Calculated properties

Cs2Ag2SiC3 (space group Pmm2, #25) / DFT-PBEsol / maximum zone-centre phonon frequency ω_max of the modelled cell 1972 cm⁻¹
orthorhombic ZnGeN2 (space group Pna21, #33) / DFT (r2SCAN) / maximum zone-centre phonon frequency ω_max of the modelled cell 785.1 cm⁻¹
PtSe2O8 (space group C2/m) / MACE-MPA-0+D3(BJ) (machine-learned potential) / maximum zone-centre phonon frequency ω_max of the modelled cell 910.3 cm⁻¹
Bi2SeSTe (space group Cm, #8) / rVV10 / maximum zone-centre phonon frequency ω_max of the modelled cell 206.4 cm⁻¹ / mixing energy relative to Bi2Se2Te and Bi2S2Te in the R-3m structure 0.055 meV atom⁻¹
Fr2Li3IBr4 (space group Cm, #8) / DFT (r2SCAN) / maximum zone-centre phonon frequency ω_max of the modelled cell 331.7 cm⁻¹ / mixing energy relative to Fr2Li3I5 and Fr2Li3Br5 in the C2/m structure 3.059 meV atom⁻¹
GaAlInBP4 (space group Pm, #6) / hybrid DFT (HSE06) / maximum zone-centre phonon frequency ω_max of the modelled cell 686.8 cm⁻¹ / mixing energy relative to GaAl2BP4 and GaIn2BP4 in the Pm structure -7.966 meV atom⁻¹
CdTi2C (space group Cm, #8) / PET-OMat-S (machine-learned potential) / maximum zone-centre phonon frequency ω_max of the modelled cell 664.2 cm⁻¹
Mg3CdTe4 (space group P-43m, #215) / DFT-PBEsol / maximum zone-centre phonon frequency ω_max of the modelled cell 266.4 cm⁻¹ / mixing energy relative to CdTe and MgTe in the F-43m structure 2.036 meV atom⁻¹